DFT-r2SCAN predicts that an O vacancy with added N near the interface of amorphous Al2O3 on amorphous InGaZnO4 (5.1 Å into the amorphous Al2O3 from interface 1) (remark: one site in one model; a nearby site is lower; a lower state of another sort isn't counted; a lower structure may be missing; not checked against measurements) has a binding energy (positive if bound) relative to a free N atom (Fermi level at the VBM of amorphous InGaZnO4) of 1.68 eV, a binding energy (positive if bound) relative to a free N atom (Fermi level at mid-gap of amorphous InGaZnO4) of 2.65 eV and a binding energy (positive if bound) relative to a free N atom (Fermi level at the CBM of amorphous InGaZnO4) of 4.34 eV. B2GP-PLYP-D3(BJ)//ωB97X-D3(BJ) gives the gas-phase dissociative electron attachment e⁻ + SiF2(OSiMe3) → SiF2⁻ + OSiMe3 (remark: not checked against measurements) a thermochemical threshold energy at 0 K of 3.56 eV.